First-principles data

crystal	symmetry	theory	volume-normalized absorption cross section of a small nanosphere in water (400–700 nm) [μm²/μm³]	volume-normalized absorption cross section of a small nanosphere in water (700–1350 nm) [μm²/μm³]
Sc2HfCo2	C2/c	DFT (r2SCAN)	14	4.3
FeCo	P4mm	DFT (r2SCAN)	14	5.8
MgZrPt2Bi2	I-42d	DFT (r2SCAN)	9.2	3.0
NbV2Rh	Ama2	DFT (r2SCAN)	11	2.5
Zr5Ga	P-62m	DFT (r2SCAN)	13	3.5
SrLaNi2Sn4	Amm2	DFT (r2SCAN)	16	8.2
PdBiSb	P4/nmm	r2SCAN+rVV10	14	3.4
SrMg2Zn4	I4/mmm	DFT (r2SCAN)	10	2.7
BaFe2Ga9	P6/mmm	DFT (r2SCAN)	9.0	2.8
Hf2Rh5Al	Pbam	DFT (r2SCAN)	9.3	5.1
BaAu2Bi4	P42/mnm	r2SCAN+rVV10	12	3.9
YPd7Bi2	I4/mmm	DFT (r2SCAN)	15	5.4
Ca2Ir2Ge	C2/c	DFT (r2SCAN)	13	6.2
CaNi4As3	P4/mmm	DFT (r2SCAN)	22	7.6
InZrS2	R3m	DFT (r2SCAN)	13	14
Ta2Ru5Rh	Pbam	DFT (r2SCAN)	8.4	3.7